Calculated properties

reaction Co(tmeda)(CH3)Cl* → Co(tmeda)Cl* + CH3* on Al/Co-terminated CoAl(110), tmeda: tetramethylethylenediamine; rev-vdW-DF2 (remark: this method missed its lab check); activation barrier from the adsorbed reactant: 0.05 eV